Computed values

Crystal & Space group & Case & Functional & Remark & Result & experiment \\
\hline
trigonal SrPtTeO6 & P312, #149 & - & DFT (LDA) & - & hole conductivity effective mass (directional harmonic mean) 2.549 mₑ & - \\
trigonal Sc2H2ClBr3 & P3m1, #156 & - & DFT (LDA) & - & hole conductivity effective mass (directional harmonic mean) 1.552 mₑ & - \\
C4HN5 & P21/c & - & r2SCAN+D3(BJ)-ATM & - & hole conductivity effective mass (directional harmonic mean) 5.460 mₑ & - \\
monoclinic BaYLiTe3 & P2_1/m, #11 & - & LAK & doubtful & hole conductivity effective mass (directional harmonic mean) 0.655 mₑ & - \\
LaYO3 & P-6m2 & -1.6% biaxial strain in the (0001) plane & DFT (PBEsol) & - & hole conductivity effective mass (directional harmonic mean) 1.549 mₑ; E(ε) − E(0) 7.089 meV atom⁻¹; average in-plane normal stress (+ tensile, − compressive) -3.466 GPa & - \\
monoclinic La2YAg3O6 & C2/m, #12 & - & BLYP & doubtful & hole conductivity effective mass (directional harmonic mean) 1.619 mₑ & - \\
tetragonal SrLa2Nb2O9 & I4/mmm, #139 & - & LAK & - & hole conductivity effective mass (directional harmonic mean) 2.425 mₑ & - \\
triclinic Zn2HgSe3 & P1, #1 & lattice parameters set to Zn2HgS3 values & r2SCAN+rVV10 & - & hole conductivity effective mass (directional harmonic mean) 0.466 mₑ & - \\
monoclinic Pb3Be3S2Se4 & Cm, #8 & +1.5% strain applied along the [010] axis & TASK & - & hole conductivity effective mass (directional harmonic mean) 0.730 mₑ & - \\
Cs2BaCd2S4 & C2/m & - & DFT (PBEsol) & doubtful & hole conductivity effective mass (directional harmonic mean) 1.506 mₑ & - \\
trigonal SrZrP2O8 & P-3m1, #164 & - & LAK & - & hole conductivity effective mass (directional harmonic mean) 2.248 mₑ & - \\
tetragonal BeGa2Te4 & I-4, #82 & -1% biaxial strain parallel to (001) & HLE17 & - & hole conductivity effective mass (directional harmonic mean) 0.315 mₑ & - \\
monoclinic CoTeBr & P2_1/m, #11 & - & rev-vdW-DF2 & doubtful & hole conductivity effective mass (directional harmonic mean) 1.243 mₑ & - \\
γ-lead tetragermanate & - & +3.6% strain applied along the [100] axis & LAK & doubtful & hole conductivity effective mass (directional harmonic mean) 2.954 mₑ & - \\
triclinic C16H4Cl4N4 & P-1, #2 & pressure: 0.5 GPa & r2SCAN+D3(BJ) & doubtful & hole conductivity effective mass (directional harmonic mean) 1.290 mₑ & - \\
titanium dioxide(B) & C2/m, #12 & -0.5% strain applied along the [100] axis & GFN1-xTB (tight binding) & doubtful & hole conductivity effective mass (directional harmonic mean) 2.994 mₑ & unstrained TiO2 (anatase, I41/amd): hole mass = 0.8 m_e \\